First-principles data

## CaZnGa₃ [I4̄m2], (100) surface, 4.2-Å-thick slab
HSE12 results
remark: doubtful: it includes the strain energy of another functional's geometry
surface formation energy: 0.91 J/m2

## CaH2F4 [Fddd], (010) surface, 7.5 Å film
GGA-PBEsol results
surface formation energy: 0.40 J/m2

## MnRh₂Ga [Fm3̄m], (110) surface, 10.6-Å-thick slab
N12 results
remark: doubtful: it includes the strain energy of another functional's geometry
surface formation energy: 2.15 J/m2

## In4GaP4Sb [Imm2], (100) surface, 6.3 Å film
r²SCAN results
surface formation energy: 0.68 J/m2